GaN, F–F defect pair (F_N–F_N), charge +1, spin 1/2, about C1 symmetry, nucleus: Ga with 3 N at 1.97 to 1.99 Å and 1 Ga at 2.51 Å, 3.13 Å from the atom with the most spin | r²SCAN on HSE06 geometries (remark: this charge is never the stable one; the isotropic part lacks core polarization; in a test radical the isotropic part was over 25% off the all-electron value) | ⁶⁹Ga isotropic hyperfine coupling: 78.1 MHz | ⁶⁹Ga anisotropic hyperfine parameter b (A∥ = a + 2b): 21.2 MHz
beta-Ga2O3 [C2/m], S on O's site next to a vacancy of Ga, charge 0, spin 1/2, on the Ga site with 4 O at a mean 1.84 Å and the O site with 3 Ga at a mean 1.87 Å, about C1 symmetry, nucleus: Ga with 3 O at 1.83 to 1.87 Å and 1 S at 2.30 Å, 2.3 Å from the atom with the most spin | DFT-HSE06 (remark: a lower, rearranged state exists; the isotropic part lacks core polarization) | ⁶⁹Ga isotropic hyperfine coupling: -69.2 MHz | ⁶⁹Ga anisotropic hyperfine parameter b (A∥ = a + 2b): 3.08 MHz
GaAs, O–B defect pair (O_As–B_Ga), charge 0, spin 1/2, about C3v symmetry, nucleus: Ga with 4 As at 2.45 to 2.46 Å, 6.51 Å from the atom with the most spin, mean of 3 alike | DFT-HSE06 (remark: this charge is never the stable one; the isotropic part lacks core polarization) | ⁶⁹Ga isotropic hyperfine coupling: 22.2 MHz | ⁶⁹Ga anisotropic hyperfine parameter b (A∥ = a + 2b): 0.53 MHz
GaP, O–Cd defect pair (O_P–Cd_Ga), charge -1, spin 1/2, about C3v symmetry, nucleus: Ga with 4 P at 2.36 to 2.37 Å, 7.9 Å from the atom with the most spin, mean of 6 alike | DD-PBE0 on HSE06 geometries (remark: this charge is never the stable one; probably depends on the cell's size; rough, as it's sensitive to the k-mesh; the isotropic part lacks core polarization) | ⁶⁹Ga isotropic hyperfine coupling: 44.9 MHz | ⁶⁹Ga anisotropic hyperfine parameter b (A∥ = a + 2b): 0.90 MHz